DFT results

r²SCAN gives Cu3(P2O7)2 (P-1, #2) a volume of 10.8 Å³/atom. r²SCAN gives RbNb3O6(TeO3)2 (Pbcm, #57) a volume of 14.7 Å³/atom. r²SCAN gives Ba2PdPt3Ge4 (P-4m2, #115) a volume of 20.9 Å³/atom. r²SCAN+rVV10 gives Sr4BiAt5 (C2/m, #12) a volume of 46.0 Å³/atom.